Simulation summary

* LiH₂N [Fddd, #70], Si substitutional on N, 25% Si doping: DFT (PBEsol) net spin moment of the cell 1 μB, largest spin moment on one atom 0.236 μB
* lithium scandium telluride (LiScTe₄) [P2₁/c, #14]: DFT (PBEsol) (remark: doubtful) shear modulus (Hill average) 17.20 GPa, Young's modulus (Hill average) 44.37 GPa, Poisson's ratio (Hill average) 0.290, longitudinal speed of sound in a polycrystal 3.234 km/s, transverse speed of sound in a polycrystal 1.758 km/s, elastic Debye temperature 192.4 K
* GeSi9C2 [Cm], Al substituting for Si (site 4 of 9), 1 in 18: DFT (r2SCAN) density of states within about 0.4 eV of the Fermi level 0.115 states/eV per atom
* Ge4Si3C [Cm], (010) surface, 5.6 Å film: SCAN (remark: doubtful: the cells may differ in a second way, such as a distortion that only some of them made, so their differences needn't come from the stated change) work function 4.8 eV
* m-HfO₂, Zr substitutional on Hf, 1 out of 8: DFT (PBE) (remark: doubtful) substitution energy 0.1 eV
* Sn₂SbCl (112̄0) surface [R3̄m, #166], 9.0 Å thick film: DFT (PBE) surface energy 0.3 J/m2
* emplectite (CuBiS₂), (100) surface, 15.4 Å thick film: DFT (r2SCAN) ionization energy 4.5 eV
* Co-Ag compound CoAg [P4/nmm, #129], (110) surface, 3.9 Å thick film: DFT (PBE) work function 4.4 eV
* copper oxide (CuO) [P4₂/mmc, #131], (101) surface, 10.3 Å thick film: WC (remark: doubtful: it includes the strain energy of another functional's geometry) surface energy 0.8 J/m2
* Ge₂Si₉C [P3m1, #156], neutral vacancy on the Si sublattice (site 8 of 9), 48 atoms per supercell, pure elements as reference: PET-OMat-S (machine-learned potential) formation energy 1.7 eV
* gallium aluminum oxide (GaAlO₃) [R3̄, #148], (0001) surface, 13.3 Å thick film: DFT (PBEsol) surface energy 1.1 J/m2
* tungsten molybdenum telluride (WMoTe₄) [P6̄m2, #187], I substitutional on Te (next to 3 Mo), 1 out of 16: SevenNet-l3i5 (machine-learned potential) (remark: doubtful: it includes the strain energy of another functional's geometry) substitution energy 0.3 eV
* cadmium tin lead chloride (CdSnPbCl₆) [P312, #149]: LDA (VWN) (remark: doubtful) hole mass (harmonic mean over directions) 0.744 m_e
* Ta2WCo9 [R-3m]: DFT (PBEsol) volume 11 Å³/atom
* In₂PAs [I4̄2d, #122]: DFT (PBEsol) shear modulus (Hill average) 29.81 GPa, Young's modulus (Hill average) 77.14 GPa, elastic constant C11 88.13 GPa, elastic constant C12 49.26 GPa, elastic constant C13 49.42 GPa, elastic constant C33 88.05 GPa
* Ge3Sn3P2N6 [P-6]: DFT (PBE) density 4.736 g/cm³, mean distance to the nearest neighbour 1.992 Å, lattice constant a 9.396 Å, lattice constant c 3.302 Å, mean distance from N to its 3 nearest neighbours 1.976 Å, mean distance from P to its 3 nearest neighbours 2.426 Å